Calculated properties

Crystal	Method	Length of the breaking Ni-C bond in the transition state [Å]	Magnitude of the TS imaginary frequency with the slab atoms held fixed [cm^-1]	net charge on the adsorbate at the saddle point (Bader partitioning) [e]	ZPE correction to the forward barrier [eV]
elementary step Ni(CH2CHCH2)* → Ni* + CH2CHCH2* on the Al-terminated NiAl(100) slab	rev-vdW-DF2	2.83	173	-3.02	-0.06